Computed values

1. LaMo2Ga2C (P4/mmm): PBEsol+DMFT computed band gap 0.00 eV
2. La3GaO (P4/mmm): WC computed band gap 0.00 eV
3. AuCa₄Ga (No. 123), cell parameters taken from Sr₄AuGa: LDA (VWN) computed band gap 0.00 eV
4. Ag₂S₅Sr₂Th (No. 12): SG4 computed band gap 1.08 eV
5. AlGaN₃Sc (No. 156), -1.5% isotropic strain within the (0001) plane: DSH computed band gap 2.78 eV
6. Mo₂N (No. 194): HSEsol computed band gap 0.00 eV [measured: Mo2N (phase not stated): band gap 0 eV (a metal, no gap)]
7. Ag₂BGaS₄ (No. 82): GW (G0W0 from r²SCAN) computed band gap 2.81 eV
8. Ba₂CdF₂Te₂ (No. 115), cell parameters taken from Ba₂ZnTe₂F₂: PBE0 computed band gap 3.40 eV